Computed values

r2SCAN run on TiTaN2 (I41/amd), Ge migration by the interstitial mechanism, an ordered alloy finished: Bader charge on Ge in the most stable configuration = -0.59 e, μ(Ge) in the lowest-energy state = 0 Bohr magnetons, defect relaxation volume in the ground state = 26.4 Å3, shortest Ge–N interatomic distance in the most stable configuration = 1.82 Å
rev-vdW-DF2 run on an adlayer of atomic B on Rh(100), 1.16 nm² cell finished: electron work function at a surface coverage of 7.7 nm⁻² = 5.72 eV, average net Bader charge on each adsorbate at 7.7 nm^-2 = 0.22 e